DFT results

formula  case  functional  shortest nonbonded distance from adsorbate Cl to surface Ru [Å]  largest change in Hf-Cl bond length on adsorption [Å]
HfCl4 adsorbed on Ru(0001), with a full layer of H in fcc hollows  coverage 0.99 per nm², intact  r²SCAN+rVV10  3.90  0.004